Computed values

Calculations on CaY2InS [P4/mmm] with HSE06 hybrid DFT yield a bulk modulus B0 of 58 GPa.
With PBEsol+DMFT, we obtain for Nb2Hf2CN [Cmmm, no. 65] (keeping the Hf2Zr2CN lattice) a largest persistent d-electron local moment in the paramagnet of 0.129 Bohr magnetons, a largest instantaneous d-electron local moment of 1.726 Bohr magnetons and an effective mass enhancement of 1.092.
With LAK, we obtain for VNi2Al [Fm-3m] a calculated energy band gap of 0.0 eV. In experiments on it, the band gap is 0 eV (Heusler, a metal, no gap).
With DFT (PBEsol), we obtain for PdHfGe2 [P4/mmm, no. 123] a min. optical phonon freq. at Γ (imag. as negative) of 65.34 cm⁻¹.
With DFT (PBEsol), we obtain for CuAuCa4 [I422, no. 97] a min. optical phonon freq. at Γ (imag. as negative) of -42.79 cm⁻¹.
Calculations on Cd3HgS2Te2 [R3m] with M08-SO yield a calculated energy band gap of 1.9 eV.
With DFT-LDA, we obtain for ZnCd2CaSe4 [R3m, no. 160] a calculated Eg (direct) of 0.679 eV.
Calculations on SnSi7 [Cm, no. 8] (biaxial ε∥ = -1.6%, (001) plane) with GFN1-xTB (tight binding) yield a min. optical phonon freq. at Γ (imag. as negative) of 51.96 cm⁻¹.